[DFT (r2SCAN)] trigonal MoC (P3m1), +1.5% biaxial strain in the (0001) plane (remark: doubtful: the average over energy may be far from the value at the Fermi level itself, and can even change the other way): electronic density of states near the Fermi level (within about 0.4 eV) = 0.412 states/eV per atom